Calculations on RbBr2Cl (space group P4/mmm) with DFT (PBEsol) yield a conduction-band effective mass of 0.26 m_0.
Calculations on ScLuAl2Se6 (space group P2_1/c) with SCAN yield a conduction-band effective mass of 1.27 m_0.